Simulation summary

At the r2SCAN level, Cd on Zn's site in MgZn7Se8 in F-43m (an ordered alloy, on the 4b site with 4 Se neighbours at a mean 2.47 Å) shows a Bader charge of the Cd atom (defect charge 0) of 0.80 e.